CsRb2AuPb2Sn2 in Pmmn, (210) surface | r2SCAN+rVV10 (remark: may be polar) | surface energy 0.35 J/m2
bismuth telluride BiTe2 in P1, spin-unpolarized | r2SCAN+rVV10 | volume 37.4 Å³/atom
Co2TiIn in P63/mmc | DFT-r2SCAN | bulk modulus 137 GPa
molybdenum chromium boride Mo2CrB2 in P4/mbm, double counting: fixed, kelvin: 600 | PBEsol+DMFT at 600 K with a fixed double counting | magnetic ions' share of the states at the poorer edge of the gap by DMFT, taken as 0 if there is no gap or a wide band sets it 0.00 %